Formula; Symmetry; System; experiment; Method; EA [eV]
MgHg2Zn2Te5; I-4m2; (100) surface, 4.5 Å film; -; PBEsol+D3; 3.32
AlCoCl6; -; 2D sheet; -; DFT-LDA; 5.58
caesium hexafluoroplatinate(IV) (Cs2PtF6); Fm-3m; (110) surface, film thickness 12.7 Å; -; DFT (PBEsol); 4.04
t-hafnium dioxide; -; (101) surface, film thickness 14.6 Å; HfO2 (phase not stated): electron affinity 2.5 eV; r2SCAN meta-GGA; 2.26
RhClI2; C2/m; 2D sheet, 1L; -; HSE06+D3; 4.09
AlZnPS; -; (11-20) slab, thickness ≈ 13 Å, indices referred to the ordered cell; -; HSE06 hybrid DFT; 3.82
Mg3ZnO4; P4/nmm; (100) surface, 6.0 Å film; -; r2SCAN+rVV10; 2.99
SrTe2; I4/mcm; (100) surface, film thickness 6.9 Å; -; HSE06 hybrid DFT; 3.61